Crystal; Space group; Case; Method; Result
Hg3ZrSe2Cl6; P21/c; -; r2SCAN+rVV10; bulk modulus 24 GPa
Ra2PoF2; I4/mmm; -; r²SCAN; r2SCAN gap without the coupling 2.43 eV
Sr2Pd3In6; P-62m; -; r²SCAN; "electrons per atom (filled shells, Pd 4d) 9.4; band centre from the Fermi level (filled shells, Pd 4d) -2.93 eV; electrons per atom (filled shells, In 5s) 1.2; band centre from the Fermi level (filled shells, In 5s) -5.35 eV; electrons per atom (filled shells, In 5p) 2.1; band centre from the Fermi level (filled shells, In 5p) -2.66 eV"
Sc2ZrMoO8; Cmmm; -; r²SCAN; "quadrupole coupling size (Zr) 67.1 MHz; highest NQR line (Zr) 18.2 MHz; field gradient Vzz (Mo) -6.71 ×10²¹ V/m²; field gradient's asymmetry (Mo) 0.79; quadrupole coupling size (Mo) 3.57 MHz; highest NQR line (Mo) 0.978 MHz"
Ca3U2PuN6; C2/m; -; r²SCAN; "electrons per atom (filled shells, Pu 5f) 5.1; band centre from the Fermi level (filled shells, Pu 5f) -1.26 eV; electrons per atom (filled shells, N 2p) 4.1; band centre from the Fermi level (filled shells, N 2p) -3.43 eV"
Sc6PtGa2; Immm; -; r²SCAN; "resistivity times mean free path along worst axis 91.2 ×10⁻¹⁶ Ω m²; spin polarisation of current -15 %"
GdLu3S6; P21/m; -; r²SCAN; mean electron mass 0.72 electron masses
MoFeGa; P-62m; -; r²SCAN; largest spin moment within a sphere 2.36 μB
GeSbTe; Pnna; -; r2SCAN+rVV10; "gap slope with pressure -291 meV/GPa; computed gap slope with log volume 6.27 eV; computed least direct gap slope with log volume 3.56 eV; hydrostatic bulk modulus 21.5 GPa"
Ni2CuZn; Cm; -; r²SCAN; "nearest neighbours (Ni–Cu) 2.47 Å; nearest neighbours (Ni–Ni) 2.47 Å; nearest neighbours (Ni–Zn) 2.49 Å"
YMg14Ga; P-6m2; -; r²SCAN; "colour CIELAB (L*) 92; colour CIELAB (a*) 1; colour CIELAB (b*) 0.00; colour CIELAB (C*) 1"
Pd4CuSb2; P4/mmm; -; r²SCAN; resistivity times mean free path along worst axis 10.6 ×10⁻¹⁶ Ω m²
Ca2Sc4Bi3O2; I4/mmm; -; r²SCAN; energy of formation -1.72 eV per atom
EuPaP2; R-3m; -; r²SCAN; "colour CIELAB (L*) 69; colour CIELAB (a*) -1; colour CIELAB (b*) -1; colour CIELAB (C*) 2"
La3Ni4Ge2; C2/m; -; r²SCAN; "mean Bader charge (La) 1.48 e; mean Bader charge (Ni) -0.67 e; mean Bader charge (Ge) -0.87 e"
CeNi2B2C; I4/mmm; -; r²SCAN; "magnetisation 0.092 T; spin polarisation at Fermi level 20 %"
MgRh5In4; P4/mmm; -; r²SCAN; "electrons per atom (filled shells, Rh 4d) 8.6; band centre from the Fermi level (filled shells, Rh 4d) -2.41 eV; electrons per atom (filled shells, In 5s) 1.0; band centre from the Fermi level (filled shells, In 5s) -6.92 eV; electrons per atom (filled shells, In 5p) 2.0; band centre from the Fermi level (filled shells, In 5p) -4.13 eV"
La2AuAl3; P63/mmc; -; r²SCAN; "nearest neighbours (Au–Al) 2.78 Å; nearest neighbours (La–La) 3.03 Å"
CsTlCdSe2; C2/m; -; r2SCAN+rVV10; "mean Bader basin volume (Cs) 38.8 Å³; mean Bader basin volume (Tl) 35.9 Å³; mean Bader basin volume (Cd) 21.8 Å³; mean Bader basin volume (Se) 37.2 Å³"
Cs2Cu2IrO6; R-3m; -; r2SCAN+U; "interband ε2 (3 eV) 1.5; interband ε2 (5 eV) 2.4"
Zr3Pd2CuZn3; P-62m; -; r²SCAN; "interband ε2 (3 eV) 11; interband ε2 (5 eV) 9.4"
RbKGe2Br6; C2/c; -; r2SCAN+rVV10; "field gradient Vzz (Rb) 4.01 ×10²¹ V/m²; field gradient's asymmetry (Rb) 0.06; quadrupole coupling size (Rb) 13.0 MHz; highest NQR line (Rb) 6.48 MHz; field gradient Vzz (K) -0.53 ×10²¹ V/m²; field gradient's asymmetry (K) 0.38"
Sr2SnGe; P21/m; -; r²SCAN; "elastic constant (C11) 68.9 GPa; elastic constant (C12) 21.3 GPa; elastic constant (C13) 23.1 GPa; elastic constant (C22) 73.9 GPa; elastic constant (C23) 23.0 GPa; elastic constant (C33) 72.8 GPa"
La2AuSn; Amm2; -; r²SCAN; "shear modulus 24.7 GPa; Young's modulus 65.1 GPa; Poisson ratio 0.32; density 8.10 g/cm³; hydrostatic bulk modulus 60.2 GPa; universal anisotropy index 0.64"
KYP2S6; P-1; -; r²SCAN; "elastic constant (C45) -0.6 GPa; elastic constant (C46) -0.6 GPa; elastic constant (C56) -3.6 GPa"
Mn2RuRh9; P4/mmm; 99Ru Mössbauer parameters; r²SCAN; "isomer shift against Ru metal (Ru) -0.07 mm/s; quadrupole coupling (Ru) 0.02 mm/s"
PtBiSb; P213; -; r²SCAN; "states at the Fermi level per eV per atom of its element (Pt 5d) 0.080; states at the Fermi level per eV per atom of its element (Bi 6s) 0.017; states at the Fermi level per eV per atom of its element (Bi 6p) 0.20; states at the Fermi level per eV per atom of its element (Sb 5s) 0.028; states at the Fermi level per eV per atom of its element (Sb 5p) 0.18"
BaTiRuP2; I-4m2; -; r²SCAN; energy of formation -1.13 eV per atom
Sc3Fe7Al2; R-3m; -; r²SCAN; "log moment slope with log volume 1.05; hydrostatic bulk modulus 113 GPa"
W5RhIr4; P4/mmm; -; r²SCAN; "electrons per atom (filled shells, W 5d) 4.9; band centre from the Fermi level (filled shells, W 5d) -3.26 eV; electrons per atom (filled shells, Rh 4d) 8.2; band centre from the Fermi level (filled shells, Rh 4d) -3.31 eV; electrons per atom (filled shells, Ir 5d) 7.8; band centre from the Fermi level (filled shells, Ir 5d) -3.76 eV"
Rb2LiPbI5; Cmc21; -; r2SCAN+rVV10; "nearest neighbours (Li–I) 2.67 Å; nearest neighbours (Pb–I) 3.15 Å; nearest neighbours (Rb–I) 3.56 Å"
Hf3Pd2Cu; P4/mmm; -; r²SCAN; volume 17.6 Å³ per atom